Computed values

B₁₂C₂Ga [R-3m, no. 166], +1.2% uniaxial strain parallel to [0001] | MACE-MPA-0 (machine-learned potential) | volume 7.9 Å^3/atom
AlMn₂Nb [Fm-3m, no. 225] | LDA | magnetization M 0.49 Bohr magnetons per atom
NaNbO3 [Amm2] | PW91 | calculated energy band gap 2.09 eV [measured: NaNbO3 (Pbcm): band gap 3.4 eV (photoconductivity)]
As₂MoV [P3m1, no. 156] | PET-OMat-S (machine-learned potential) | formation energy per atom -0.32 eV atom⁻¹